First-principles data

With HSE06, we obtain for Cu2HgSiSe3S in Cm a calculated lowest direct bandgap of 1.11 eV. Calculations on Mn<sub>2</sub>Fe<sub>3</sub>Al<sub>4</sub> in #164 with r2SCAN, Reuss's bound at 300 K yield a r2SCAN Reuss-averaged bulk modulus at 300 K of 114.6 GPa.